Simulation summary

RhF$_{6}$* → RhF$_{5}$* + F* on Rh(111) precovered with 9.9 F/nm² (surface cell area 1.01 nm²) was studied in rev-vdW-DF2 (remark: this method missed its lab check on clean surfaces' barriers; any barrier to entering the layer is left out), where its transition-state level on the energy profile, with the gas-phase reactant as zero equals -1.23 eV.

Within HSE06+rVV10 on r2SCAN+rVV10 geometries, a single scandium atom on free-standing graphene with a V2(555-777) defect (remark: the same calculation in r2SCAN+rVV10 missed its lab check) is found to have an E$_{b}$ at the lowest-energy site, relative to the free atom (positive = bound) of 3.76 eV, a transition-state energy for penetration relative to the free atom of 1.61 eV, a ΔE at the most stable site, relative to an adatom on the defect-free sheet of -2.57 eV and an energy relative to an adatom on the pristine sheet at the transition state for passing through of 2.80 eV.

Vacancy-mediated Mg diffusion in MoC in No. 187 (substitutional on the Mo site, paired with V_Mo) was studied in RPBE on r2SCAN geometries (remark: not checked against measurements), where its solute–vacancy binding enthalpy at 0 K (positive when the pair is bound) equals 0.57 eV.

Within DFT-HSE06, N_O point defect close to the interface of amorphous HfO$_{2}$ on amorphous InGa$_{3}$Zn$_{2}$O$_{8}$ (a-InGa$_{3}$Zn$_{2}$O$_{8}$ side, 1.5 Å from interface 1, local coordination 2 Ga + 1 Hf) (remark: one site in one model; the glass itself may hold the carrier; includes a wider rearrangement of the stack; not converged with the cell's size; its depth differs with its charge; this method missed its lab check; includes rebonding) is found to have an ε$_{vert}$(+5→+4) − E$_{VBM}$(a-InGa$_{3}$Zn$_{2}$O$_{8}$) of 3.84 eV, a Franck-Condon shift in the final state of the +5 → +4 charge transition of 1.36 eV and a total mass-weighted displacement, +5/+4 of 7.0 amu^½ Å.

Within DFT-HSE06, Ga on Al's site next to interstitial O in alpha-Al2O3 in R-3c (charge +1, spin 1/2, about C1 symmetry, nucleus: Al with 6 O at 1.76 to 1.96 Å, 1.77 Å from the atom with the most spin) (remark: the isotropic part lacks core polarization) is found to have a smallest-magnitude principal value of the ²⁷Al hyperfine tensor of -13.4 MHz, a ²⁷Al principal hyperfine constant A$_{ii}$ (middle in magnitude) of -18.5 MHz and an aluminum-27 A-tensor principal value with the largest magnitude of -19.2 MHz.

a Si vacancy near the SiO$_{2}$/4H-SiC(1-100) interface (3.7 Å into the 4H-SiC from interface 1, at a site bonded to 4 C, Fermi level at the VBM of 4H-SiC, against Si) was studied in DFT-HSE06 (remark: one site in one model; the defect moves or rebonds away from this site; not checked against measurements), where its formation energy for a defect charge of +2 equals 4.21 eV, its formation energy for a defect charge of +1 equals 5.41 eV and its formation energy for a defect charge of 0 equals 7.38 eV.

A substitutional O atom in diamond cubic Si (charge state -1, 1 unpaired electron, off-center O, resembling a vacancy-interstitial pair) was studied in HSE06 (partly with r2SCAN force constants) + T-matrix (remark: not checked against measurements; leaves out scattering by the defect's spin or reorientation; from a small supercell, whose images affect the defect strongly), where its ν$_{res}$, lowest resonant scattering frequency of phonons, sharp or broad, from phase shifts equals 2.9 THz.

Within rev-vdW-DF2, the band of the bend of OH bonded to Si (mixed with the Si-O stretch of OH bonded to Si; motion of the slab's own bonds; the higher in wavenumber of 2 such; one mode per cell) at the reacting site after the step Hf-O-H* + TiCl4 → Hf-O-TiCl3* + HCl (earlier: HfCl4 binds at O-H and loses Cl as HCl, then H2O replaces the grafted group's Cl with OH, releasing HCl (three times)) on Q³ α-cristobalite SiO$_{2}$(101) surface (4.9 SiOH nm⁻²) (cell area 1.6 nm²) (remark: such values missed their lab check in r2SCAN+rVV10; the product may have lower forms) is found to have a harm. freq. of 944 1/cm.

Within DFT-r2SCAN, a periodically ordered alloy containing 1 Sc_Ru per 16 Ru lattice sites in Ru in No. 194 (cell formula Ru$_{15}$Sc, SG P-6m2, charge 0, tensile axis [0001], other σ$_{ij}$ = 0) (remark: run without spin, though a magnetic state lies lower at the highest stress) is found to have a transverse strain ε$_{⊥}$ orthogonal to [2-1-10] and the load under an applied tensile strain of 15% of -2.8 % and a transverse strain ε$_{⊥}$ orthogonal to [2-1-10] and the load under an applied tensile strain of 17.5% of -3.2 %.

Within ωB97X-D3(BJ), the exchange reaction GaHF$_{2}$(g) + BH$_{3}$(g) → GaH$_{2}$F(g) + BH$_{2}$F(g) is found to have a reacting Ga-F bond length in reactant 1 of 1.74 Å, a Ga–F Mayer bond order in the first reactant (reacting bond) of 1.01, a Hirshfeld charge of Ga in the first reactant of 0.68 e, a B–H bond length (reacting bond, second reactant) of 1.20 Å, a B–H Mayer bond order in the second reactant (reacting bond) of 0.98 and a Hirshfeld charge of the boron atom in the second reactant of 0.18 e.

Within HSE06 ΔSCF on r2SCAN+rVV10 geometries, an N atom (in H3N2; bonded to 2 H and N, and to Ti of the surface) of the adsorbed product of the step N2H4 → NHNH2* + H* (N2H4 dissociates at a bond to H) on bare TiO$_{2}$ rutile (110) surface (θ = 0.87 nm⁻²) (remark: not checked against measurements; the product may have lower forms) is found to have a N 1s binding energy shift relative to N bonded to 2 H and N in gas-phase N$_{2}$H$_{4}$ of 0.50 eV.

Zr_Si in the outermost plane of the mixed Mo/Si-terminated tetragonal MoSi$_{2}$(110) surface was studied in rev-vdW-DF2 (remark: this method missed its lab check on pure metals), where its substitution energy E$_{sub}$ (Zr on the Si site, elemental solid reference states) equals -0.12 eV and its segregation energy E$_{seg}$ with respect to the same type of site at a depth of 4.5 Å (negative if this site is favoured) equals -1.92 eV.

Within r2SCAN+rVV10, a freestanding (111)-oriented HfO$_{2}$ thin film 6 cation layers thick, cut from the ferroelectric orthorhombic Pca2_1 phase (polar axis c, with 1 × (OH⁻ added on the positive face and H⁺ added on the negative face), doped with 2 N for O and 1 O vacancy per 45 Å² cell, dopants in the outermost cation layer at the polarization's positive face) (remark: not checked against measurements; includes a lasting rearrangement of the host; sensitive to the arrangement of H) is found to have a ΔE$_{vac}$(doped) − ΔE$_{vac}$(undoped) with ΔE$_{vac}$ taken as positive minus negative polar face of 0.04 eV.

Within PBEsol on r2SCAN geometries, Rh in solid solution in Al$_{3}$Nb in No. 139 (rich limits from the elemental reference phases or the onset of spontaneous vacancy formation, neglecting secondary compound phases) (remark: the same calculation in r2SCAN missed its lab check) is found to have an equilibrium activation energy for diffusion by the Al vacancy mechanism, relative to its most stable site (Nb-rich limit) of 3.70 eV and an activation energy for Al-vacancy-mediated diffusion at equilibrium under Al-rich conditions, referenced to the most stable site of 5.84 eV.

Within HSE06 on r2SCAN geometries, an O atom (bonded to 2 In and 1 Ga; to 2 In and 2 Ga without the defect; 2.66 Å from the defect) at an O vacancy (charge +2; the missing O was bonded to 2 In and 2 Ga; nearest metals Ga at 2.0 Å, Ga at 2.1 Å, In at 2.4 Å, In at 2.5 Å and Ga at 3.2 Å) in amorphous InGaO_x (In/Ga = 1/1) (remark: such values missed their lab check; a learned potential made the glass) is found to have a ¹⁷O NMR quadrupolar coupling parameter C_Q of 5.63 MHz.

An O atom (bonded to 3 In and 1 Ga at 1.88 to 2.44 Å) in amorphous InGaO_x (In/Ga = 1/5) (melt-quench model no. 7, without defects) was studied in LAK on r2SCAN geometries (remark: such values missed their lab check; a learned potential made the glass), where its ¹⁷O NMR quadrupolar coupling parameter C_Q equals 3.06 MHz.